DFT results

CoMnNi2 (Pmmm) by DFT (PBE) (remark: not the ground state) -> mean atomic volume 11.5 Å^3/atom